AgTaTeO6 [P-31c] by r2SCAN → bulk modulus B 57.7 GPa